DFT results

When the initial uptake of tricarbonyl(trimethylenemethane)ruthenium after the inhibitor butyl(dimethylamino)dimethylsilane (100 Pa; a layer with a one-molecule gap in each cell wherever it stays) on uncovered TiN(100) compared with amorphous SiO2 having an OH density of 4.1 nm⁻² (precursor partial pressure 10 Pa) is calculated with transition-state theory on r²SCAN+rVV10 (no better than guessing on published processes) (remark: this method missed its lab check on sticking probabilities; first steps on ideal surfaces, not a film's selectivity; one patch of a glass that a learned potential made; the reference surface relaxed to a lower form; the slab has a lower form; this approach missed its lab check on selectivity; uptake on SiO2 is rough), the log10(rate on TiN(100) / rate on SiO2) at 150 °C is 13.0.